Computed values

a shorted capacitor of monoclinic (P21/c) Hf0.5Zr0.5O2 (001) between Ti-ended TiN(111) electrodes, 8 cation planes thick, ordered alloy, clamped to the polar phase's lattice, twofold axis a along the polar phase's long axis, rock-salt TiN strained to fit the film, abrupt single-domain model / LDA on r2SCAN+rVV10 geometries (remark: not checked against measurements; the reference film became distorted at an interface) / total energy of the capacitor minus that of its polar-film counterpart: 19 meV per formula unit / part of the energy relative to the polar capacitor that comes from the two interfaces and the field: 0.59 J/m²